Computed values

zirconia (P4₂/nmc), uniaxially strained by +1% along [110] by LDA → ΔE vs. the undeformed cell 1.554 meV per atom, uniaxial stress (tension positive) 4.617 GPa
orthorhombic magnesium germanium nitride by PBEsol → lowest q = 0 optical phonon frequency ν_opt (minus sign if imaginary) 159.9 cm-1, mean electronic dielectric constant ε_∞ 4.994, directionally averaged long-wavelength refractive index 2.235
In2Ga5AlP8 (P3m1), +3% uniaxial strain along [1-100], other dimensions held by PET-OMAD-S (machine-learned potential) → ΔE vs. the undeformed cell 7.463 meV per atom, uniaxial stress (tension positive) 3.651 GPa
VSnS4 (P3m1) by MACE-MPA-0+D3(BJ) (machine-learned potential) → bulk modulus K 45 GPa
SiMo4Ge7 (Pm), +4.5% biaxial strain in the (001) plane by r2SCAN → maximum first-shell bond length around molybdenum 2.832 Å, strain component in the direction normal to (001) -2.036 %
PdNiIn₂Sn₄ (P-3m1) by PBE → volume per atom 23.8 Å³/atom
Zn₂SSe (P3m1), +1% equibiaxial strain in (0001) by Stillinger-Weber (force field) → ΔE vs. the undeformed cell 1.743 meV per atom, average in-plane normal stress (+ tensile, − compressive) 1.303 GPa
Hf₃ZrO₈ (P1), -0.75% equibiaxial strain in (001) by PBE → average electron effective mass 1.79 m₀
MgCu₃S₃Se (Pm) by PET-MAD-S 1.6 (machine-learned potential) → bulk modulus K 74 GPa
CaCu5-type NdPt₅, uniaxial [0001] strain of +2%, laterally clamped by revPBE → total magnetic moment per atom 0.52 Bohr magnetons per atom
Cu₅NiO₈ (R-3m) by MACE-MPA-0 (machine-learned potential) → bulk modulus K 156 GPa
KYSn₂O₆ (P4/mmm) by HSE06@PBE → computed VBM–CBM gap 3.28 eV
TaHfCN (Pmm2) by r2SCAN (remark: doubtful: it includes the strain energy of another functional's geometry) → heat of formation -0.84 eV/atom
GeSiO₄ (Fmmm), at 8 GPa by rigid-ion Morse (force field) → volume per atom 18.3 Å³/atom
Li₂FeP₂S₆ (P312), +1% equibiaxial strain in (0001) by PBEsol → lattice parameter a 6.002 Å, cell parameter along the c axis 6.445 Å, ρ_calc 2.676 g/cc, mean nearest-neighbor separation 2.195 Å, minimum first-shell distance around Li 2.609 Å, maximum first-shell bond length around lithium 2.663 Å
MoSSe, sheet by r2SCAN → lowest q = 0 optical phonon frequency ν_opt (minus sign if imaginary) 206.8 cm-1